r²SCAN gives tetragonal Hf5CrSb2 in I4/mcm, no. 140 a Hf 5d PDOS per atom integrated over occupied states of 3.1, a normalized first moment of the occupied Hf 5d projected density of states about EF of -1.92 eV, a Cr 3d PDOS per atom integrated over occupied states of 5.0, a normalized first moment of the occupied Cr 3d projected density of states about EF of -1.94 eV, a Sb 5s PDOS per atom integrated over occupied states of 1.4 and a normalized first moment of the occupied Sb 5s projected density of states about EF of -10.56 eV. r²SCAN gives rhombohedral SmZnPO in R-3m, no. 166 an O 2p PDOS per atom integrated over occupied states of 4.9 and a mean energy of the filled oxygen 2p states measured from the valence band edge of -4.25 eV. r²SCAN gives cubic CrMnRuSn in F-43m, no. 216 a Sn 5s PDOS per atom integrated over occupied states of 1.3, a normalized first moment of the occupied Sn 5s projected density of states about EF of -8.63 eV, a Sn 5p PDOS per atom integrated over occupied states of 3.0 and a normalized first moment of the occupied Sn 5p projected density of states about EF of -3.95 eV. r²SCAN+rVV10 gives monoclinic RbKZn2Cl6 in C2/c, no. 15 a Cl 3p PDOS per atom integrated over occupied states of 5.7 and a mean energy of the filled chlorine 3p states measured from the valence band edge of -1.21 eV.